tetragonal ZnCd₃Se₄ in I4̄2m, tetragonal
functional: PBE+D3(BJ)
directionally averaged hole effective mass (harmonic mean): 0.228 mₑ

monoclinic HfSn₄S₁₀ in C2/m, monoclinic, two-dimensional crystal, number of layers: 2
functional: PBE+D3(BJ)
remark: doubtful: the k-mesh, or the interpolation on it, may be too coarse
directionally averaged hole effective mass (harmonic mean): 2.114 mₑ

orthorhombic In₂SeS in Pmn2₁, orthorhombic
functional: r2SCAN+D3(BJ)-ATM
directionally averaged hole effective mass (harmonic mean): 0.448 mₑ
Voigt–Reuss–Hill shear modulus: 19.80 GPa
Hill-averaged Young's modulus: 48.65 GPa
highest zone-center phonon frequency of the computed cell: 314.0 cm⁻¹
Voigt-Reuss-Hill Poisson ratio ν_VRH: 0.228
v_L (polycrystal): 3.185 km s⁻¹

Sn2GeSb6Se6Te6, sheet
functional: PBE
remark: doubtful
directionally averaged hole effective mass (harmonic mean): 0.506 mₑ

Cd2In3GaO8 in R-3m
functional: PBE
remark: doubtful
directionally averaged hole effective mass (harmonic mean): 1.581 mₑ

orthorhombic SnSi₂Ge₃ in Imm2, orthorhombic
functional: GLLB-SC
directionally averaged hole effective mass (harmonic mean): 0.109 mₑ

rhombohedral InAlGa₂O₆ in R3, rhombohedral
functional: LDA
remark: doubtful
directionally averaged hole effective mass (harmonic mean): 1.583 mₑ

Zr2SSe3 in Cm, sheet, 2 layers
functional: rev-vdW-DF2
directionally averaged hole effective mass (harmonic mean): 0.191 mₑ

monoclinic InAl₄BN₆ in Cm, monoclinic
functional: PBE
remark: doubtful
directionally averaged hole effective mass (harmonic mean): 0.935 mₑ

Sc4O3SeS2 in C2
functional: PBE
directionally averaged hole effective mass (harmonic mean): 0.691 mₑ
Voigt–Reuss–Hill shear modulus: 42.73 GPa
Hill-averaged Young's modulus: 113.4 GPa
highest zone-center phonon frequency of the computed cell: 433.4 cm⁻¹
energy of mixing ΔE_mix (reference states: Sc₄O₃S₃ and Sc₄O₃Se₃, both in space group R32): 1.939 meV atom⁻¹
Voigt-Reuss-Hill Poisson ratio ν_VRH: 0.327

monoclinic W₂MoS₃Se₃ in Cm, monoclinic
functional: vdW-DF2
directionally averaged hole effective mass (harmonic mean): 0.913 mₑ

monoclinic Ga₂AlSbAs₂ in Cm, monoclinic
functional: optB88-vdW
remark: doubtful: the gap is so narrow that the bands may be inverted
directionally averaged hole effective mass (harmonic mean): 0.075 mₑ

CuI in P4/nmm, sheet, 2 layers
functional: LDA
directionally averaged hole effective mass (harmonic mean): 0.566 mₑ

orthorhombic CaCdS₂O₈ in Amm2, orthorhombic
functional: vdW-DF2
remark: doubtful
directionally averaged hole effective mass (harmonic mean): 3.247 mₑ

orthorhombic MoSeTe in Pmma, orthorhombic, two-dimensional crystal, number of layers: 2
functional: LDA
directionally averaged hole effective mass (harmonic mean): 3.818 mₑ

SiGe5N8 in R-3m
functional: r2SCAN
directionally averaged hole effective mass (harmonic mean): 0.768 mₑ
energy of mixing ΔE_mix (reference states: Si₃N₄ and Ge₃N₄, both in space group Fd3̄m): 5.793 meV atom⁻¹

rhombohedral YAlO₃ in R32, rhombohedral
functional: PBEsol
remark: doubtful
directionally averaged hole effective mass (harmonic mean): 1.681 mₑ

CdI2-type MgI₂, two-dimensional crystal, 1L
functional: GLLB-SC
directionally averaged hole effective mass (harmonic mean): 0.628 mₑ

monoclinic Cs₂Mg₂Cl₃I₃ in Pm, monoclinic
functional: PBEsol
directionally averaged hole effective mass (harmonic mean): 0.742 mₑ

rhombohedral La₂AlGaO₆ in R3̄, rhombohedral
functional: PBE
remark: doubtful
directionally averaged hole effective mass (harmonic mean): 1.681 mₑ

MgSiO3 in C2/m
functional: RPBE
directionally averaged hole effective mass (harmonic mean): 2.931 mₑ

monoclinic Sb₄Se₃SI₄ in Pm, monoclinic
functional: LDA
directionally averaged hole effective mass (harmonic mean): 0.897 mₑ

orthorhombic Ca₁₂SiGe₃O₄ in Pmm2, orthorhombic
functional: rSCAN
directionally averaged hole effective mass (harmonic mean): 0.091 mₑ

Mg2CdHg3S6 in Cm
functional: r2SCAN
directionally averaged hole effective mass (harmonic mean): 0.308 mₑ
highest zone-center phonon frequency of the computed cell: 337.8 cm⁻¹
energy of mixing ΔE_mix (reference states: CdHgS₂ and MgHgS₂, both in space group R3m): -0.216 meV atom⁻¹

rhombohedral LiBiHf₂O₆ in R3, rhombohedral
functional: LDA
directionally averaged hole effective mass (harmonic mean): 2.109 mₑ

Mo₃WSe₆Te₂, two-dimensional crystal
functional: PBEsol
directionally averaged hole effective mass (harmonic mean): 0.638 mₑ
mixing energy relative to isostructural W₂Se₃Te and Mo₂Se₃Te sheets: -2.370 meV atom⁻¹

monoclinic YScIn₂N₄ in C2/m, monoclinic
functional: PBEsol
remark: doubtful
directionally averaged hole effective mass (harmonic mean): 0.610 mₑ

rhombohedral GdAgS₂ in R3m, rhombohedral
functional: PBE
remark: doubtful: the gap is so narrow that the bands may be inverted
directionally averaged hole effective mass (harmonic mean): 0.721 mₑ

rhombohedral Ge₅SSe₂Te₂ in R3m, rhombohedral
functional: PBEsol
remark: doubtful: the gap is so narrow that the bands may be inverted
directionally averaged hole effective mass (harmonic mean): 1.230 mₑ

rhombohedral Al₂PAs in R3m, rhombohedral
functional: revTPSS
directionally averaged hole effective mass (harmonic mean): 0.324 mₑ

monoclinic NaLaZn₂Cd₂P₄ in Pm, monoclinic
functional: LDA
directionally averaged hole effective mass (harmonic mean): 0.225 mₑ

rhombohedral In₂AlGaS₆ in R3, rhombohedral
functional: PBE+D3
directionally averaged hole effective mass (harmonic mean): 0.664 mₑ
Voigt–Reuss–Hill shear modulus: 26.07 GPa
Hill-averaged Young's modulus: 70.58 GPa
highest zone-center phonon frequency of the computed cell: 360.7 cm⁻¹
Voigt-Reuss-Hill Poisson ratio ν_VRH: 0.353
v_L (polycrystal): 5.168 km s⁻¹